| crystal | space group | case | theory | density of states N(E) averaged over approximately EF ± 0.2 eV [states/eV per atom] | strain energy [meV atom⁻¹] | average in-plane normal stress (+ tensile, − compressive) [GPa] |
|---|---|---|---|---|---|---|
| orthorhombic Cu2GeSe3 | Imm2 | +1% biaxial strain in the (001) plane, other dimensions held | r2SCAN | 0.138 | 1.959 | 1.413 |